Computed values

wurtzite GaN in P63mc, Fe on Ga's site next to Li on Ga's site, charge 0, spin 5/2, about C1 symmetry, nucleus: Ga with 4 N at 1.94 to 1.95 Å, 3.21 Å from the atom with the most spin by DD-PBE0 on HSE06 geometries (remark: the ground state is unsure; may be spin-contaminated; the isotropic part lacks core polarization) => A_iso(⁶⁹Ga) 18.3 MHz, dipolar hyperfine coupling T(⁶⁹Ga) (A∥ = A_iso + 2T) 1.85 MHz
one Cl atom on a free-standing trigonal prismatic (1H) MoS2 monolayer with one top-plane S atom removed, landing geometry for approach from above by r2SCAN+rVV10 => z coordinate above the sheet's mid-plane 1.77 Å, Bader charge on Cl -0.53 e, μ_Cl (PAW sphere) 0.07 μB, minimum Cl(guest)–Mo(sheet) distance 2.49 Å, maximum atomic displacement in the sheet 0.17 Å, total magnetic moment 1 μB
C in Fd-3m, Mg on C's site next to N on C's site, in its lowest form at each charge by r2SCAN => relaxation volume for q = -1, EF at the VBM 10.3 Å3, V_rel (q = -1, EF = CBM) 9.5 Å3, linear strain dependence of the formation energy under in-plane biaxial tension on (001), defect charge -1, Fermi level pinned at the valence band edge -518 meV/%, dE_f/dε for uniaxial stress ∥ [110] (ε > 0 in tension, q = -1, EF = E_VBM, min. over orientations) -259 meV/%, maximum strain derivative of the defect formation energy over orientations, uniaxial tension along [110], charge state -1, Fermi level at the VBM -252 meV/%
α-cristobalite SiO2(101) with 4.9 single silanols per nm², band of the umbrella of CH3 bonded to C (6 modes per cell) at the reacting site after the step O-H* + Hf(OiPr)4 → O-Hf(OiPr)3* + iPrOH, 1.6 nm² cell by PBEsol (remark: not checked against measurements; another conformer than in r2SCAN+rVV10; the product may have lower forms) => per-cell infrared absorption intensity for light polarized normal to the surface 22 km/mol
bare Co(0001) slab, surface Co atom (bonded to 9 Co, and to Br and Hf of the adsorbate; 0.1 Å above the adsorbate-free surface's top heavy atom; one of 2 alike) beside intact adsorbed HfBr4, coverage = 1.19/nm2 by PBEsol ΔSCF on r2SCAN+rVV10 geometries (remark: its lab check passed, but had no case like this; its calibration, in a metal, may not carry over; about the mean of a spin-split line) => Co 2p3/2 BE (vs. EF, one-point calibration to experiment) 778.18 eV
monoclinic ZrO2 in P21/c, Cl on O's site next to N on O's site, charge -1, spin 1/2, on the O site with 4 Zr at a mean 2.21 Å and the O site with 3 Zr at a mean 2.09 Å, about C1 symmetry, nucleus: Zr with 7 O at 2.04 to 2.31 Å, 3.27 Å from the atom with the most spin by DD-PBE0 on HSE06 geometries (remark: hardly checked against measurements for such a metal; the orbital term is left out, and may be large; the isotropic part lacks core polarization) => ⁹¹Zr anisotropic hyperfine coupling constant b (A∥ = a + 2b) -0.73 MHz
monoclinic HfO2 in P21/c, In on Hf's site next to interstitial H, net spin 1 μB at charge +1 and 0 μB at charge 0 by HISS + one-dimensional multiphonon theory with HSE06 coupling (remark: the host also self-traps holes; from an extrapolated curve; near or past the s-wave limit, so it only shows fast capture; such values missed their lab check badly, and real capture can be far faster) => σp (direct multiphonon, 300 K, q = 0) 8.7e-15 cm²
the reaction AlI3* → AlI2* + I* on Al-terminated γ-TiAl(110) precovered with 17.5 F per nm², 1.37 nm² cell by RPBE//rev-vdW-DF2 (remark: the surface itself rearranges; the layer rearranges into a higher form than its reference, and a lower one may exist; it may split as it lands; the layer has a lower arrangement that the search missed; the layer rearranges into a lower form than its reference; the search may have missed a lower arrangement of the layer; may include a further rebuilding of the surface; the path may rise further; only an estimate, as no saddle converged) => forward activation barrier from the adsorbed reactant 0.64 eV
gas-phase reaction MoO2Br2 + Si(OH)3(Si(OH)3) → MoO2(Si(OH)3)Br + SiBr(OH)3, second reactant: a molecular model of an oxygen vacancy, which is an Si-Si bond; surface modeled: silica by CCSD(T)//ωB97X-D3(BJ) (remark: not checked against measurements; a species has a lower, rearranged form) => enthalpy change from reactants to products at 298 K 9.9 kJ/mol
CH3CH2I(a) → CH3CHI(a) + H(a) on the Ru(0001) surface with a preadsorbed fluorine density of 11.8 atoms/nm², in-plane cell area 1.02 nm² by harmonic transition-state theory on rev-vdW-DF2 (remark: this method missed its lab check on clean surfaces' barriers; the barrier may be far too high, as the path may not begin at the reactant's lowest pose) => 200 °C forward rate constant, log10(k/s⁻¹) -5.7, 300 °C forward rate constant, log10(k/s⁻¹) -2.6, 400 °C forward rate constant, log10(k/s⁻¹) -0.4, log10 of the site-normalized backward rate constant in s⁻¹ at unit coverages, 300 °C 10.6, log10 of the probability of reaction per impinging gas molecule at 300 °C, provided the layer does not block it -8.0
hydroxylated bixbyite In2O3(111), with 3.4 bridging OH per nm², reaction O-H* + InMe2(OiPr) → O-InMe(OiPr)* + CH4 (first ligand exchange), 1.78 nm² cell by rev-vdW-DF2//r2SCAN+rVV10 (remark: not checked against measurements) => E_ads of the unreacted molecule (negative = bound) -2.24 eV, reaction energy ΔE, separated reactants → separated products -1.99 eV, energy of the adsorbed products relative to the separated reactants, before desorption -2.15 eV, ΔE_des of the gaseous product 0.16 eV
α-Al2O3 (0001) (hydroxylated, bridging OH: 15.3 nm⁻²), surface Al atom (bonded to 5 O; 1.4 Å below the adsorbate-free surface's top heavy atom; one of 2 alike) beside reacted TaBr5 (turned into Br5HOTa (with OH from the slab, with no bond to the surface)), coverage = 0.73/nm2 by r2SCAN ΔSCF on r2SCAN+rVV10 geometries (remark: its lab check passed, but had no case like this; its calibration, in a metal, may not carry over; other products may be lower) => Al 2p3/2 core ionization energy (relative to the vacuum level of the surface with no adsorbate, calibrated using one experimental peak) 77.94 eV
InGaZnO4 in P2/m, tin–zinc complex (Sn(Ga)–Zn(Ga)), Ga and Zn ordered in rows, charge +1, spin 1/2, about C1 symmetry, nucleus: Zn with 4 O at 1.93 to 1.97 Å, 2.54 Å from the atom with the most spin by PBEsol on HSE06 geometries (remark: the isotropic part lacks core polarization) => ⁶⁷Zn Fermi contact parameter a -11.1 MHz, axial hyperfine parameter b(⁶⁷Zn) (where A∥ = a + 2b) 3.79 MHz
gaseous TiBr4, name: titanium tetrabromide by G0W0@ωB97X-D3(BJ)//ωB97X-D3(BJ) (remark: not checked against measurements) => binding energy of occupied level 7, counted from the highest, with levels of like energy grouped 24.7 eV
InAs in F-43m, in uniaxial strain normal to (100), lateral lattice held by RPBE => true stress at 18% elongation 8.89 GPa, true stress at 21% elongation 9.76 GPa, true stress at 24% elongation 10.4 GPa, true stress at 27% elongation 11.0 GPa, true stress at 30% elongation 11.3 GPa, true stress at 33% elongation 11.5 GPa
bixbyite Y2O3, substitutional bismuth on the yttrium site, charge -3, spin 1/2, on the Y site with 6 O at a mean 2.28 Å, about C1 symmetry, nucleus: O with 3 Y at 2.20 to 2.26 Å and 1 Bi at 2.36 Å, 2.36 Å from the atom with the most spin by HSE06 (remark: this charge is never the stable one) => ¹⁷O hyperfine coupling (Axx + Ayy + Azz)/3 -16.4 MHz, anisotropic part b of the ¹⁷O hyperfine interaction (A∥ = a_iso + 2b) -7.79 MHz, oxygen-17 quadrupole coupling constant (QCC) -2.88 MHz, EFG asymmetry parameter η 0.25, Voronoi atomic spin population ρ 0.061 electrons, s-orbital spin population in the atom's PAW sphere 0.002 electrons
ZnS in F-43m, Te_S at the (111) intrinsic stacking fault, q = 0 by HSE06 on r2SCAN geometries (remark: not checked against measurements) => segregation energy at the site closest to the fault plane (negative = bound) 0.002 eV, E_seg at the most stable site near the fault, negative for binding -0.001 eV
O vacancy decorated with 2 F atoms in the interfacial region of orthorhombic Hf0.5Zr0.5O2(100) on amorphous Al2O3, a-Al2O3 side of interface 1, d = 0.0 Å by TASK (remark: one site in one model; a metastable level in HSE06; the same calculation in HSE06 missed its lab check) => (0/-1) charge transition level above the VBM of orthorhombic Hf0.5Zr0.5O2 4.98 eV, (-1/-2) charge transition level above the VBM of orthorhombic Hf0.5Zr0.5O2 4.99 eV
activated complex through which Ta(CH3O)5 and SiH2Cl2 exchange ligands in the gas phase to form Ta(CH3O)4Cl and SiH2ClOCH3, singlet channel, step 2 out of 2 by ωB97X-D3(BJ) => tantalum–oxygen distance for the bond that the reaction cleaves 2.18 Å, Mayer bond order for the tantalum–oxygen bond that undergoes cleavage in the reaction 0.40, silicon–chlorine distance for the bond that the reaction cleaves 2.28 Å, Mayer bond order for the silicon–chlorine bond that undergoes cleavage in the reaction 0.72, r_Ta–Cl (bond formed during the reaction) 2.59 Å, Mayer bond order (MBO) of the Ta–Cl bond created during the reaction 0.46
fluorinated wurtzite ZnO(10-10), with 11.9 F per nm², Cl atom (bonded to 2 Zn of the surface) of reacted SiMe3Cl (split into C3H9Si (on F) and Cl (on Zn)), coverage 0.75 per nm² by HSE06 ΔSCF on r2SCAN+rVV10 geometries (remark: its lab check passed, but had no case like this; the surface is metastable, as it has a lower form; other products may be lower) => Cl 2p3/2 core ionization energy (relative to the vacuum level of the surface with no adsorbate, calibrated using one experimental peak) 205.22 eV
2H-WSe2, tungsten vacancy defect, net magnetization 2 μB (q = 0), 3 μB (q = -1), metastable geometry for q = 0 by DD-r2SCAN (remark: the spin is unsure; such values missed their lab check) => 0 K emission peak width (FWHM) for capture of a VBM hole by the -1 charge state 0.06 eV
normal spinel MgAl2O4, interstitial argon by DD-RSH-CAM (remark: this charge state isn't settled) => minimum Ar–Mg interatomic distance in charge state +2 2.46 Å, minimum Ar–Mg interatomic distance in charge state 0 2.39 Å, minimum Ar–Al interatomic distance in charge state -2 2.24 Å
homogeneous gas reaction Al(C2H5)3 + Cl → Al(C2H4)(C2H5)2 + HCl (abstraction by Cl) by ωB97X-D3(BJ) => change in entropy from reactants to products at 298 K and 1 bar 16.6 J/(mol K), change in zero-point energy on reaction -14.0 kJ/mol
indium zinc oxide (amorphous, 1 In per 1 Zn), O atom (neighbours Zn at 1.97 Å (which has 4 O), In at 2.22 Å (4 O), In at 2.26 Å (5 O), In at 2.30 Å (5 O); 4.16 Å from the defect) at an O vacancy holding one H (charge 0; as H on metal; the missing O was bonded to 3 In; nearest metals In at 2.0 Å, In at 2.3 Å, Zn at 2.8 Å, In at 2.8 Å and Zn at 3.2 Å) by HSE06 on r2SCAN geometries (remark: not checked against measurements; a learned potential made the glass; it may ionize in a larger cell; this form is never the stable one in HSE06) => isotropic hyperfine interaction constant of the ¹⁷O nucleus -110 MHz, smallest-magnitude ¹⁷O A-tensor principal component -97.0 MHz, principal ¹⁷O hyperfine coupling constant of intermediate magnitude -97.0 MHz, principal ¹⁷O hyperfine coupling constant of largest magnitude -135 MHz
a-LaAlO3, reaction La-O + HCl → La-Cl + H-O of one molecule with one La-O bond, for one 2.28 Å La–O bond chosen for its low-energy transition state, attacked La coordinated by 6 O, leaving O by 3 La, La–O–La angles 103° and 114° to that bond by r2SCAN+rVV10 (remark: this method missed its lab check on reaction energies; a learned potential made the glass; other bonds change too; the search is unsure in glasses with a metal; the molecule falls apart with no barrier; the attacked bond doesn't fully break) => overall reaction energy from the free gas molecule and guest-free glass to the product (negative if downhill) -1.29 eV
TiAl3 in I4/mmm, helium interstitial migration, fastest in-plane direction within (001), 1 bar He, dilute limit, no compound formation by r2SCAN + harmonic transition-state theory (remark: not checked against measurements) => base-10 logarithm of the permeability in atoms per meter per second at 100 °C -40.5, base-10 logarithm of the permeability in atoms per meter per second at 400 °C -14.8, base-10 logarithm of the permeability in atoms per meter per second at 800 °C -2.8
non-crystalline In–Ga–Zn oxide with [In]:[Ga]:[Zn] = 1:3:2, Ga atom (bonded to 5 O at 1.83 to 2.18 Å), pristine, quenched model 6 by LAK on r2SCAN geometries (remark: such values missed their lab check; a learned potential made the glass) => quadrupole interaction constant C_Q of the ⁷¹Ga nucleus -24.5 MHz
decomposition of surface-bound CNH to surface-bound CN and H on Si-terminated IrSi(011) (b < a < c) bearing an Si precoverage of 15.3 per nm², in-plane cell area 1.57 nm² by harmonic transition-state theory on rev-vdW-DF2 (remark: this method missed its lab check on clean surfaces' barriers; the surface itself rearranges; an adsorbed state may be short-lived; the barrier may be far too high, as the path may not begin at the reactant's lowest pose; the layer is metastable) => 200 °C forward rate constant, log10(k/s⁻¹) 4.4, 300 °C forward rate constant, log10(k/s⁻¹) 6.1, 400 °C forward rate constant, log10(k/s⁻¹) 7.4
gas-phase dissociative ionization e⁻ + Co(vtms)(CO)(NO) → Co(vtms)(CO) + NO⁺ + 2 e⁻, vtms: vinyltrimethylsilane by B2GP-PLYP-D3(BJ)//ωB97X-D3(BJ) (remark: not checked against measurements; spin-contaminated; an electronic state is unsure) => thermochemical onset at 0 K 11.35 eV
dissociation of adsorbed Al(CH3)2Cl into adsorbed Al(CH3)2 and Cl on CH3-precovered Al/Co-terminated CoAl(110) (6.6 CH3/nm²), in-plane cell area 0.91 nm² by rev-vdW-DF2 (remark: the barrier may be too high, as the path starts above the reactants' lowest state; the saddle has no imaginary mode on a rigid slab; the layer rearranges into a higher form than its reference, and a lower one may exist) => Al–Cl distance in the transition state, breaking bond 2.85 Å, net charge on the adsorbate at the saddle point (Bader partitioning) -0.17 e, ZPE correction to Ea,fwd -0.01 eV
dissociation of adsorbed CH3C(O)2CHC(CH3)O into adsorbed CH3C(O)2CHC(CH2)O and H on Rh(100) by optB88-vdW//rev-vdW-DF2 (remark: the same calculation in rev-vdW-DF2 missed its lab check) => forward activation barrier from the adsorbed reactant 0.27 eV
zincblende GaP, substitutional vanadium on the gallium site, net magnetization 2 μB (q = 0), 3 μB (q = -1) by r2SCAN (remark: this method missed its lab check) => transition level ε(0/1−) measured from the VBM 1.44 eV, transition level ε(0/1−) measured down from the CBM 0.40 eV